| compound | symmetry | system | theory | relative contribution of atomic layer 1 from the top to the ballistic conductance [%] | relative contribution of atomic layer 2 from the top to the ballistic conductance [%] | relative contribution of atomic layer 3 from the top to the ballistic conductance [%] | relative contribution of atomic layer 4 from the top to the ballistic conductance [%] | relative contribution of atomic layer 5 from the top to the ballistic conductance [%] | relative contribution of atomic layer 6 from the top to the ballistic conductance [%] |
|---|---|---|---|---|---|---|---|---|---|
| cobalt | P63/mmc, hexagonal | freestanding 2.97 nm thick membrane with (0001) surface orientation, made, 15-layer slab at 300 K, current in the [11-20] direction, from site projections within atomic spheres | DFT-PBEsol | 7.6 | 5.7 | 7.3 | 6.3 | 6.7 | 6.4 |